{"formula": "low-density amorphous structure of InGaZnO4 at 5.24 grams per cubic centimetre", "case": "Zn atom (bonded to 4 O; 3.80 Å from the defect) at an O vacancy holding one H (charge +1; as H on metal; the missing O was bonded to 2 In and 1 Ga; nearest metals Ga at 1.8 Å, In at 2.3 Å, In at 2.4 Å, Ga at 3.3 Å and In at 3.4 Å)", "xc": "DFT-r2SCAN", "remark": "not checked against measurements; a learned potential made the glass; without the cell's charged background, about 0.2 eV higher per unit of positive charge; with the core hole its sign may differ", "initial-state Zn 1s binding-energy shift (relative to its element's mean in the defect-free film) [eV]": 0.27, "initial-state Zn 1s binding-energy shift (relative to the same atom without the defect) [eV]": 0.27}